amorphous SiO2 with one added Ni atom, mean of per-cell minimum-energy sites
functional: HSE06 on r2SCAN geometries
remark: not checked against measurements; a learned potential made the glass
transition level ε(+2/+1) measured from the VBM: 2.26 eV
transition level ε(+1/0) measured from the VBM: 5.16 eV
transition level ε(0/-1) measured from the VBM: 5.40 eV

F⁻-induced Ge–Si bond scission in the SiGe model cluster Ge(OH)2F-SiH3 in water, 3 added explicit waters, c(etchant) = 1 mol/L, along the associative path
functional: LC-ωPBE-D3(BJ)/SMD//B3LYP-D4
remark: this method missed its lab check; B3LYP-D4 and ωB97M-V disagree, so the saddle may be misplaced; ωB97M-V's barriers for Ge and SiGe are far above those from measured etch rates
ΔG‡ at 25 °C (maximum rise in G from the reactants or any prior minimum): 173.5 kJ mol⁻¹
log10(k_Eyring/s⁻¹) per bond at 25 °C with 1 mol/L etchant: -17.6